Crystal	Symmetry	Case	Method	ΔE_f [eV/atom]
SrPd2Ga2	I4/mmm, No. 139	-	DFT-PBEsol	-0.71
Mg2Au2InGa	P-4m2, No. 115	-	DFT-r2SCAN	-0.44
Mg6SbPN2	P4/mmm, No. 123	-	DFT-HSE06	-0.73
YNiAl	P-62m	-	DFT-r2SCAN	-0.59
BiAsTeSe2	R3m	-	rev-vdW-DF2	-0.22
Li2V3Os3	R32, No. 155	-	DFT-r2SCAN	0.00
RbCaSb	P4/nmm	-	r²SCAN+rVV10	-0.99
Cs2HfTe3	C2/m, No. 12	-	r²SCAN+rVV10	-1.17
LaTcSi3	I4mm	-	DFT-r2SCAN	-0.55
Li2Sr2Y3As3	I4/mmm, No. 139	no spin	r²SCAN+rVV10	-0.99
Hf6OsSb2	P-62m, No. 189	-	DFT-r2SCAN	-0.54
GeAs	R3m	-	r²SCAN+rVV10	-0.04
Ge2S3	Cc, No. 9	-	r²SCAN+rVV10	-0.31
Sr2OBr2	Ibam, No. 72	-	r²SCAN+rVV10	-2.70
Pb2(BO3)F	P321, No. 150	-	r²SCAN+rVV10	-2.03
CaLa3Bi3Te	Pm-3m	no spin	DFT-r2SCAN	-1.38